Calculated properties

Formula	Space group	Theory	Result
Si3GeSn2	P3m1	PET-OMat-S (machine-learned potential)	volume 25.9 Å³ per atom
monoclinic Al5 Cu1 Pt2	#6	r2SCAN	formation energy -0.55 eV per atom